Computed values

Q: What does ωB97M-V//r2SCAN+rVV10 give for the reaction Al(NMe3)* + 3 F* → AlF3(NMe3)(g) at the added Al atom (originally bonded to 5 F) on α-AlF₃(01-12) with one extra AlF₃ formula unit (cell area 1.92 nm²) (remark: not checked against measurements; a state may be metastable)?
A: The E_des(etch product) is 2.53 eV.

Task: estimate the transition-state theory on rev-vdW-DF2//r2SCAN+rVV10 result for the reaction MoO2Br2 → MoO2Br* + Br* (with one of the surface's OH pulled off it and onto the Mo) on Cu native-oxide surrogate, Cu₂O(100) with 5.6 bridging OH per square nanometer (lateral cell area 1.43 nm², under 10 Pa of gas) (remark: this method missed its lab check on sticking probabilities).
Answer: log10(k_rev/s⁻¹) at 250 °C 3.6

Task: estimate the DFT-r2SCAN result for a-In-Zn-O with an In:Zn atomic ratio of 5:1 (remark: a learned potential made the glass).
Answer: percentage of O atoms with coordination number 3 27 %, percentage of O atoms with coordination number 4 71 % and percentage of O atoms with coordination number 5 2 %

Q: What does optB88-vdW//rev-vdW-DF2 give for surface decomposition of CH₃CH(CH₃)NH₂* to CH₃CH(CH₃)NH* + H* on the Si termination of CoSi₂(111) (remark: not checked against measurements)?
A: The reaction energy for separately adsorbed reactants and products is -0.27 eV.